crystal & symmetry & system & functional & ρλ along the c-axis [10⁻¹⁶ Ω m²] \\
\hline
hexagonal Zr-In compound Zr5In & P-62m, no. 189 & - & r2SCAN & 19.13 \\
rhombohedral yttrium indium sulfide Y2InS & R-3m, no. 166 & at the lattice parameters of Sc2InS & PBEsol & 19.96 \\
tetragonal BaNi2As2 & I4/mmm, no. 139 & - & r2SCAN & 29.47 \\
CaRu2Sb2 & I4/mmm & - & r2SCAN & 16.59 \\